Calculated properties

| Formula | Symmetry | System | Functional | Remark | Result | observed |
|---|---|---|---|---|---|---|
| SbI3 | - | two-dimensional crystal | PBE0@PBE | - | ionisation energy 7.0 eV | - |
| HgSiN2(11-20) surface | No. 156 | 7.8 Å film | PBE | doubtful: the cells may differ in a second way, such as a distortion that only some of them made, so their differences needn't come from the stated change | average nearest-neighbour interatomic distance 1.867 Å; separation of the film's two opposite outermost atomic planes 7.512 Å; shortest interatomic distance d_min 1.749 Å | - |
| Li2ZrN2(10-11) surface | No. 164 | 10.0 Å film | PBEsol | - | ionisation energy 3.5 eV | - |
| CuO | P42/mmc | N substituting for O, 6.25% N | PBE | - | DOS near E_F (about ±0.4 eV) 0.543 states/eV per atom | - |
| In4TeSe2S | No. 6 | two-dimensional crystal, 2 layers | PBEsol+D3(BJ) | - | harmonic average of the effective mass of holes over crystal directions 2.146 m₀ | - |
| TaMo3Se8 | - | neutral vacant selenium site (VSe) (site 2 of 4) in a sheet, 36-atom cell, from the pure elements | r2SCAN | - | formation enthalpy 3.0 eV | - |
| trigonal Te(0001) surface | - | 7.9 Å film | HSE06 | - | work function φ 5.2 eV | Te (A8, P3121): work function = 4.73 eV (thermionic) |
| antifluorite Be2B(111) surface | - | 13.2 Å film | PBE | - | specific surface energy 1.9 J m-2 | - |
| Cs2Na2SiO4 | P-1 | - | PBEsol | - | effective mass of electrons 0.41 m₀ | - |
| RhIrO4 | Cmmm | V substituting for Rh, 1 in 4 | PBEsol | - | unit-cell edge length a 6.325 Å; lattice parameter b 6.358 Å; c-axis length 3.097 Å; mean distance between the dopant and its 6 nearest neighbours 1.912 Å; relative variation of the volume per atom -0.644 % | - |
| clinosafflorite (CoAs2) | - | (010) facet, 5.8 Å film | PBE | doubtful: it includes the strain energy of another functional's geometry | specific surface energy 1.2 J m-2 | - |
| SnZnTe2 | No. 160 | - | PBE+D3(BJ) | doubtful | orientationally averaged electronic relative permittivity ε_r,∞ 13.76; orientationally averaged refractive index in the long-wavelength limit 3.709 | - |
| W3MoGeSi7 | No. 38 | - | PBEsol | - | DOS near E_F (about ±0.4 eV) 0.156 states/eV per atom | - |
| Si3CGe2 | No. 8 | neutral antisite germanium on the carbon sublattice (GeC), 30-atom cell | PBE | - | mean outward relaxation of the nearest neighbours around the defect 0.366 Å; maximum change in position of a host atom 0.409 Å | - |
| HfZrCO(11-20) surface | No. 160 | 4.9 Å film | PBEsol | - | DOS near E_F (about ±0.2 eV) 0.560 states/eV per atom | - |
| RuTe2 | Pa-3 | neutral O interstitial, 24-atom cell, Te-rich | MACE-MPA-0 (machine-learned potential) | - | formation enthalpy 1.3 eV | - |
| MgTaNbO6 | No. 113 | substitutional tungsten impurity at the niobium site (WNb), 1 in 4 | PBEsol | - | M_tot per cell 0.956 Bohr magnetons | - |
| hcp Ni(0001) surface | - | 6.0 Å film | PBEsol | - | DOS near E_F (about ±0.2 eV) 2.043 states/eV per atom; spin polarization near E_F -83.69 %; highest spin moment of any atom 0.697 Bohr magnetons | - |
| RbZnBr3 | P63/mmc | (10-10) surface, 12.7 Å film | PBEsol | - | conduction band minimum below the vacuum level 2.4 eV | - |
| CrSBr | No. 59 | two-dimensional crystal, 1 layer | rVV10 | - | ionisation energy 6.0 eV | - |
| Sc2In2GaN5 | No. 160 | neutral nitrogen self-interstitial (N_i), 30-atom cell, from the pure elements | PBEsol | - | formation enthalpy 2.8 eV | - |
| Fe3PtPdNi | No. 38 | - | PBEsol | - | total magnetic moment per atom 1.6 μB/atom | - |
| BPC2 | No. 17 | - | HSE06@PBE | - | theoretical smallest direct gap 1.567 eV | - |
| In2GaAlN4 | No. 156 | neutral vacant nitrogen site (VN) (next to 3 Al and 1 Ga), 32-atom cell, from the pure elements | PBE | - | formation enthalpy 3.8 eV | - |
| In2GaP2As | No. 44 | neutral arsenic self-interstitial (As_i), 30-atom cell | revPBE | - | highest spin moment of any atom 0.135 Bohr magnetons | - |
| La2Y2Sc3AlO12 | P-4 | - | MACE-MPA-0 (machine-learned potential) | - | cell volume per atom 12 Å^3/atom | - |
| Pt4Ni2Si3 | No. 38 | - | PET-OMat-S (machine-learned potential) | - | bulk modulus K 193 GPa | - |
| BaSrHf2O6 | No. 65 | - | SevenNet-0 (machine-learned potential) | - | formation energy from the elements -3.4 eV/atom | - |
| HfSSe | No. 156 | two-dimensional crystal, 2 layers | MS2 | doubtful: it includes the strain energy of another functional's geometry | energy of cleavage 0.0 J m-2 | - |
| AuCdSn2 | No. 164 | - | PET-MAD-S 1.6 (machine-learned potential) | - | cell volume per atom 25 Å^3/atom | - |
| Sn2NBr | Pmn21 | - | PBE+D3(BJ) | doubtful: the gap is so narrow that the bands may be inverted | effective mass of electrons 0.22 m₀ | - |
| Nb2AsP | No. 7 | substitutional hafnium impurity at the niobium site (HfNb) (site 2 of 2), 1 in 16 | PBE | - | unit-cell edge length a 4.830 Å; lattice parameter b 4.830 Å; c-axis length 6.295 Å; mean distance between the dopant and its 6 nearest neighbours 2.634 Å; relative variation of the volume per atom 0.747 % | - |